Formula  Space group  Theory  Computed energy band gap [eV]
ordered AlAs₀.₅Sb₀.₅  Pmc2₁, no. 26  HISS  1.82